Crystal & Symmetry & System & Method & Remark & Work function [eV] \\
\hline
CeCu2Si2 & I4/mmm & (100) surface, 6.0 Å film & DFT-r2SCAN & - & 4.00 \\
Ag$_{2}$BaPd & R$\bar{3}$m, No. 166 & (10$\bar{1}$0)-oriented surface, slab thickness = 8.0 Å & DFT (LDA) & doubtful: the cells may differ in a second way, such as a distortion that only some of them made, so their differences needn't come from the stated change & 3.57 \\
Al1 Co1 F6 & R-3 & (10-10) slab, thickness t = 7.2 Å & DFT-PBEsol & - & 8.40 \\
GaPtZr$_{4}$ & P4/mcc, No. 124 & (101)-oriented surface, slab thickness = 4.2 Å & DFT-PBEsol & - & 3.82 \\
Ti8Si & I4/mmm & (100) surface, 4.3 Å film & WC & - & 2.77 \\
Ag$_{2}$HfTi & P4mm, No. 99 & (110)-oriented surface, slab thickness = 9.4 Å & rev-vdW-DF2 & - & 4.40 \\
SrIr2Ge2 & I4/mmm & (100) surface, 8.4 Å film & DFT-HSE06 & doubtful & 4.00 \\
platinum monoboride & - & (100) surface slab, thickness ≈ 8 Å, Co substituted for the outermost Pt & DFT-PBEsol & - & 5.34 \\
CuPd$_{2}$V & P4/mmm, No. 123 & (110)-oriented surface, slab thickness = 5.8 Å & DFT (LDA) & - & 4.85 \\
As$_{4}$Fe & C2/m, No. 12 & (001)-oriented surface, slab thickness = 18.6 Å & DFT-PBEsol & - & 4.79 \\
CoNi$_{2}$Ru & R$\bar{3}$m, No. 166 & (11$\bar{2}$0)-oriented surface, slab thickness = 3.8 Å & DFT-HSE06 & doubtful & 4.20 \\
Ge$_{6}$MoVW & Fmm2, No. 42 & (100)-oriented surface, slab thickness = 9.3 Å & WC & - & 4.39 \\
Y3GeTe2 & Immm & (100) surface, 4.2 Å film & SOGGA & - & 3.29 \\
CaNi$_{2}$P$_{4}$ & Fddd, No. 70 & (100)-oriented surface, slab thickness = 5.1 Å & DFT-r2SCAN & - & 4.37 \\
Ba$_{4}$Mg$_{5}$Y & - & (110) surface slab, around 12 Å in thickness, indices relative to the ordered structure's axes & DFT-HSE06 & - & 2.58 \\
Hg$_{2}$U & P6/mmm, No. 191 & (11$\bar{2}$0)-oriented surface, slab thickness = 10.1 Å & DFT-PBEsol & - & 4.07 \\